Computed values

one additional Co atom in a densified amorphous SiO2 network, defect charge 0, energetically preferred site of each cell, arithmetic mean over cells by HSE06 on r²SCAN geometries (remark: not checked against measurements; the glass is a bond-switching model) => solution energy relative to a free cobalt atom -0.96 eV
the (010) surface of non-polar orthorhombic (Pbcn) HfO2, with water at a chemical potential of -1.5 eV from a free molecule's energy at 0 K, lowest termination found by r²SCAN+rVV10 (remark: not checked against measurements) => water surface coverage 3.9 H2O per nm²